| formula | space group | case | theory | remark | result |
|---|---|---|---|---|---|
| Ca adatom on a free-standing 1H-MoSe₂ monolayer with a V_Se2 column vacancy (top and bottom Se of the same column missing) | - | - | rev-vdW-DF2 on r²SCAN+rVV10 geometries | the same calculation in r2SCAN+rVV10 missed its lab check | E_bind at the most favourable binding site, free-atom reference, positive when bound 3.08 eV; energy of the transition state for crossing the sheet, with the free atom as zero 0.67 eV; most favorable site energy, adatom on the perfect sheet as reference -2.06 eV; transition-state energy of through-layer migration, adatom on the pristine layer as reference 1.69 eV |
| nickel monogermanide (001) | Pnma, no. 62 | MnP-type structure, axes b < a < c, 17.4 Å slab, relaxed in the 1×1 cell, cut between atomic planes 1.00 Å apart, with Ge outermost on both sides, for the Ni atom 0.72 Å below the outermost atom | r2SCAN | - | outward relaxation relative to the bulk-terminated position -0.14 Å; magnitude of the lateral shift from the unrelaxed bulk position 0.11 Å; net Bader charge -0.18 e; minimum Ni-Ge distance 2.335 Å |
| silicon nitride Si-N scission by HF₂⁻ with NH₄⁺ (aqueous, cluster model SiH(OH)₂-NHSiH₃) | - | 3 further explicit waters, etchant at 1 mol/L, its parts already together, associative path | ωB97M-V/C-PCM//B3LYP-D4 | this method missed its lab check | Gibbs energy ΔG of the post-reactive complex relative to the reactants at infinite separation (25 °C) -24.2 kJ mol⁻¹ |
| bare (101̄0)-oriented AlN surface | - | ordered monolayer of the carboxylic acid C12H24O2 (R-COOH → RCOO* + H*, R = undecyl, H* on a surface anion), 2.59 molecules per nm², 2 per cell | r²SCAN+rVV10 on rev-vdW-DF2 geometries | not checked against measurements | grafting energy per molecule from the vapour onto the ungrafted surface (favourable when negative) -5.57 eV |
| one Y atom on free-standing monolayer 1H-MoSe2 with O in place of one Se of the upper face | - | - | r²SCAN+rVV10 | not checked against measurements; from below, a trap on the path costs more to leave; assumes that the spin changes freely | energy barrier for penetration through the sheet from above, measured from the landing site 2.53 eV; out-of-plane diffusion barrier across the sheet from the bottom side, from the landing site 1.24 eV |
| amorphous Ga-Zn-O with Ga:Zn = 1:2 | - | O atom (bonded to 1 Ga and 3 Zn; 2.98 Å from the defect) at an O vacancy (charge 0; the missing O was bonded to 1 Ga and 3 Zn; nearest metals Zn at 1.7 Å, Zn at 1.8 Å, Zn at 1.9 Å, Ga at 3.0 Å and Zn at 3.2 Å) | LAK on r²SCAN geometries | such values missed their lab check; a learned potential made the glass; includes a lasting rearrangement of the glass | ¹⁷O quadrupole coupling C_Q (eQV_zz/h) -3.33 MHz |
| Re_3 on the (101) surface of α-cristobalite SiO₂ bearing 4.9 F atoms per nm² | - | lowest form found, unreacted with the surface | r²SCAN+rVV10 | this method missed its lab check; rests on an intact structure that is metastable against reacting with the surface | cluster binding energy per atom vs. separated adatoms on the surface (positive = bound) 2.33 eV; energy per atom relative to the bulk metal 5.45 eV; mean adsorption energy per atom relative to free atoms (positive = exothermic) 2.51 eV |
| hafnium zirconate | Pc, no. 7 | strontium-yttrium pair (SrHf–YHf), an ordered alloy, in its lowest form at each charge | HSE06 | the pair may not be bound; not checked against measurements | min eig(P_ij), elastic dipole tensor, q = -3, E_F − E_VBM = 0 (positive for expansion) 21.4 eV; intermediate principal value of the elastic dipole tensor (positive = expansive) for charge state -3, Fermi level at the VBM 37.1 eV; largest principal value of the elastic dipole tensor in charge state -3 with the Fermi level at the VBM (positive for lattice expansion) 39.3 eV |
| unsupported 6-cation-layer Hf₀.₅Zr₀.₅O₂ (101) slab cleaved from the tetragonal P42/nmc phase | - | indexed on a 3.6 × 3.6 × 5.2 Å cell, Hf and Zr in alternate planes, with 2 H2O taken up on each face, doped with 1 Sr for Hf and 1 O vacancy per 45 Å² cell, dopants in the outermost cation layer at the face with the higher vacuum level before doping | PBEsol on r²SCAN+rVV10 geometries | not checked against measurements | solution energy relative to rock-salt SrO and monoclinic HfO₂ -1.304 eV per Sr |
| Mn substituting for Al at the coincidence interface of RuAl(110) with N-terminated TiN(111) | - | one solute atom per 1.64 nm², matched at 13:21 surface cells, rotated by 11.3°, TiN strained by 1.7% and -1.2% | r2SCAN | not checked against measurements; an idealized interface, with no sites tried inside the TiN; the host has moments that may be an artifact | segregation energy at the TiN fracture surface relative to substitutional solute in bulk RuAl (negative if favourable) 0.49 eV |
| β-trisilicon tetranitride | - | magnesium-titanium pair (MgSi–TiSi), charge -2, atom: Ti with 4 N at 1.77 to 1.92 Å, part of the defect | HSE06 ΔSCF on r²SCAN geometries | such values missed their lab check, which had only other elements | Ti 2p XPS chemical shift vs. Ti on the Si site (q = 0) -1.48 eV |
| Hf₀.₅Zr₀.₅O₂/SiO₂/Si(001) | - | Zr atom (bonded to 6 O at 2.01 to 2.34 Å; 2.2 Å from the defect's centre; 3.1 Å into the amorphous Hf0.5Zr0.5O2 from the SiO2/Hf0.5Zr0.5O2 interface nearest the channel's lower face) at an O vacancy (charge 0; 0.9 Å into the amorphous Hf0.5Zr0.5O2 from the SiO2/Hf0.5Zr0.5O2 interface nearest the channel's lower face) in a stack | r²SCAN ΔSCF on HSE06 geometries | atoms' shifts narrowly missed their lab check; one small model of the interface; without the defect, a final state kept from drawing electrons into an empty level; a final state kept from drawing electrons into an empty level | Zr 3d chemical shift relative to the same atom in the absence of the defect -0.36 eV |
| the reaction CH2C* → CHC* + H* on Al/Ru-terminated RuAl(110) | - | - | rev-vdW-DF2 | not checked against measurements | ΔE_r (each adsorbed species calculated separately) -0.10 eV |
| Ti-doped t-Hf₀.₇₅Zr₀.₂₅O₂ (P42/nmc, 3.12% Ti on cation sites) | - | stress-free, one quasi-random Hf23Zr8TiO64 cell | r²SCAN+rVV10 | not checked against measurements | mean optical dielectric constant 4.89 |
| Al₂O₃ (amorphous, bare surface) | - | surface O atom (bonded to 3 Al; 1.3 Å below the adsorbate-free surface's top heavy atom) beside intact adsorbed acetic acid, coverage 0.90 per nm² | HSE06 ΔSCF on r²SCAN+rVV10 geometries | one small patch, and a learned potential made the glass; at best metastable, as a reacted form is lower | BE(O 1s) relative to E_vac of the surface prior to adsorption (single-line experimental calibration) 537.31 eV; O 1s core-level shift with respect to the substrate line 0.48 eV |
| Zn₃MgSe₄ | P4̄3m, no. 215 | silicon at the selenium position (SiSe), an ordered alloy | DD-RSH-CAM | - | zero-phonon transition energy for hole capture by the q = -1 defect 1.86 eV; E_rel (h⁺ capture at q = -1) 0.45 eV; ⟨ħω⟩ (h⁺ capture, initial q = -1) 26 meV; Huang–Rhys factor S (lower bound, hole capture, q = -1) 17.2; ΔE_b (classical, nonradiative hole capture, q = -1) 1.10 eV; PL peak position for radiative hole capture by the -1 charge state 1.41 eV |
| aqueous conversion of [Cu(NH3)4(H2O)]³⁺ (square pyramidal, singlet) to [Cu(NH3)4(H2O)2]³⁺ (octahedral, singlet) | - | balanced by liquid water | PBE0-D3(BJ)/SMD//B3LYP-D4 with no outer waters | not checked against measurements | ΔG⦵ at 25 °C -3.7 kJ mol⁻¹ |
| monoclinic hafnium(IV) oxide | - | scandium-tantalum pair (ScHf–TaHf), charge -1, spin 1/2, about C1 symmetry, nucleus: Sc with 7 O at 2.06 to 2.34 Å, part of the defect, 3.25 Å from the atom with the most spin | PBEsol on HSE06 geometries | - | net spin within the atom's Voronoi cell 0.006 electrons |
| P21/c monoclinic phase of Hf₀.₅Zr₀.₅O₂ with Ag dopants at 6.25% of cation sites and charge-neutralizing O vacancies at 4.69% of sites | - | stress-free, one quasi-random Hf15Zr15Ag2O61 cell | r2SCAN | not checked against measurements | shortest cell edge in the pseudocubic setting 5.140 Å; pseudocubic lattice parameter b_pc, with a_pc ≤ b_pc ≤ c_pc 5.199 Å; max(a_pc, b_pc, c_pc) 5.328 Å |
| gallium mononitride | - | lithium-tin pair (LiGa–SnGa), charge 0, spin 1/2, about C1 symmetry, nucleus: Sn with 4 N at 2.00 to 2.08 Å, part of the defect, 4.67 Å from the atom with the most spin | HSE06 | - | net spin within the atom's Voronoi cell 0.000 electrons; d-projected spin magnetization within the atom's PAW sphere 0.001 electrons |
| carbon at the Σ11 (332)[11̄0] symmetric tilt boundary of body-centered cubic W | - | one solute atom per 0.94 nm² | RPBE | the same calculation in r2SCAN missed its lab check | lowest segregation energy, referenced to an interstitial site in bulk W (negative values favour segregation) -2.59 eV |
| anatase (titanium(IV) oxide) | - | cobalt at the titanium position (CoTi), net spin 4 μB at charge -1 and 3 μB at charge -2 | DD-r²SCAN | the host also self-traps holes; such values missed their lab check | emission bandwidth at 0 K for hole capture by a center of charge -2 0.56 eV |
| zinc-blende SiGe | F-43m | Mn on Si's site, an ordered alloy, charge -2, spin 5/2, about Td symmetry, nucleus: Si with 4 Ge at 2.37 to 2.41 Å, 3.94 Å from the atom with the most spin, mean of 12 alike | DD-PBE0 on HSE06 geometries | the isotropic part lacks core polarization | ²⁹Si Fermi contact term -5.57 MHz; anisotropic part b of the silicon-29 hyperfine interaction (where A∥ = a + 2b) -0.41 MHz |
| TiC | Fm-3m | added Pd atom, having taken the site of one C, which it pushed off | r2SCAN | - | q_Bader(Pd) -0.58 e; magnetic moment on the Pd atom 0 μ_B; relaxation volume 21.0 Å3; minimum Pd-C distance 2.09 Å; minimum Pd-Ti distance 2.36 Å |